Q: What does DFT-r2SCAN give for Ga₂PdLaGe in Imm2, no. 44?
A: The permittivity at 633 nm (ε1) is 4.0 and the permittivity at 633 nm (ε2) is 22.

Task: estimate the DFT-r2SCAN result for Al₁₁PtLa in C2/m, no. 12.
Answer: permittivity at 633 nm (ε1) -27 and permittivity at 633 nm (ε2) 29

Q: What does DFT-r2SCAN give for Bi₂Pd₄Ca in P4₂/mnm, no. 136?
A: The permittivity at 633 nm (ε1) is -9.4 and the permittivity at 633 nm (ε2) is 18.

Q: What does DFT-r2SCAN give for AlZn₄Rh₅ in P4/mmm, no. 123?
A: The permittivity at 633 nm (ε1) is -0.70 and the permittivity at 633 nm (ε2) is 13.

Task: estimate the DFT-r2SCAN result for RhNi₃As₈ in P2/m, no. 10.
Answer: permittivity at 633 nm (ε1) 11 and permittivity at 633 nm (ε2) 24

Task: estimate the r2SCAN+rVV10 result for AgNb2Te4 in Pm.
Answer: permittivity at 633 nm (ε1) 8.7 and permittivity at 633 nm (ε2) 8.0

Task: estimate the DFT-r2SCAN result for Pt₆TiZr in P4/mmm, no. 123.
Answer: permittivity at 633 nm (ε1) 22 and permittivity at 633 nm (ε2) 37

Q: What does DFT-r2SCAN give for AuCu₄La₂Si₃ in P-4m2, no. 115?
A: The permittivity at 633 nm (ε1) is -2.1 and the permittivity at 633 nm (ε2) is 15.